With rev-vdW-DF2, we obtain for the band of the Si-H stretch of SiH2 bonded to two O (2 modes per cell) at the reacting site after the step O-SiH2I* + H2O → O-SiH2(OH)* + HI (earlier: SiH2I2 binds at O-H and loses I as HI) on hydroxylated α-cristobalite SiO$_{2}$(101) (single silanols, 4.9 OH/nm²) (simulation cell of 1.6 nm²) (remark: such values missed their lab check in r2SCAN+rVV10; the product may have lower forms) a harmonic freq. (intensity-weighted avg.) of 2192 cm-1. With DFT-PBEsol, we obtain for the band of the Si-H stretch of SiH bonded to three Si (2 modes per cell) at the reacting site after the step Cl* + H* → HCl(g) (with one atom from each of two neighbouring top atoms that aren't dimerised (SiH-Cl and SiH-H); each site atom also has an outer H) on H/Si(001)-(2×1) (fully covered apart from the reacting sites) (simulation cell of 2.4 nm²) (remark: the product may have lower forms) a harmonic freq. (intensity-weighted avg.) of 2096 cm-1.